Simulation summary

compound  method  remark  result
Pd(111) on LaCuOSe(102), lattice match 3  r2SCAN+rVV10  this method failed a lab check: work of separation  ideal work of separation 1.72 J/m^2
GaP(110) on PbSe(110)  r2SCAN+rVV10  -  ideal work of separation 0.451 J/m^2; shortest nearest-neighbor distance across the interface 2.48 Å; dipole potential step across the interface 0.842 eV
GaP(110) on BaZnOS(110)  r2SCAN+rVV10  -  ideal work of separation 1.07 J/m^2; shortest nearest-neighbor distance across the interface 1.62 Å; dipole potential step across the interface 1.15 eV
Ag(110) on GaSb(110), lattice match 4  r2SCAN+rVV10  this method failed a lab check: work of separation  ideal work of separation 1.12 J/m^2
AlN(101̄0) on Cu₂O(111)  r2SCAN+rVV10  -  ideal work of separation 2.66 J/m^2; shortest nearest-neighbor distance across the interface 1.79 Å; dipole potential step across the interface -0.191 eV
ZrS₂(0001) on SnO₂(110), lattice match 2  r2SCAN+rVV10  -  ideal work of separation 0.220 J/m^2; shortest nearest-neighbor distance across the interface 1.68 Å; dipole potential step across the interface -0.319 eV
SrMg₂Bi₂(0001) on CuAlS₂(110), lattice match 2  r2SCAN+rVV10  -  ideal work of separation 0.599 J/m^2; shortest nearest-neighbor distance across the interface 2.40 Å; dipole potential step across the interface -1.30 eV
bilayer CaPS₃  r2SCAN+rVV10  this method failed a lab check: work of separation  W_sep 0.195 J/m^2
Sr(101̄1) on IrO₂(100), lattice match 3  r2SCAN+rVV10  -  ideal work of separation 5.22 J/m^2; shortest nearest-neighbor distance across the interface 2.22 Å; work function difference (Sr minus IrO₂) -3.61 eV
BaMoO₃(110) on bcc W(111), lattice match 4  r2SCAN+rVV10  -  ideal work of separation 2.38 J/m^2; shortest nearest-neighbor distance across the interface 1.86 Å; work function difference (BaMoO₃ minus W) -0.570 eV
Co₂B(101) on Nb(100)  r2SCAN+rVV10  -  ideal work of separation 5.10 J/m^2; shortest nearest-neighbor distance across the interface 2.22 Å; work function difference (Co₂B minus Nb) 0.843 eV
P63/mmc Re(10-11) on P63mc ZnO(11-20)  r2SCAN+rVV10  this method failed a lab check: work of separation  ideal work of separation 2.57 J/m^2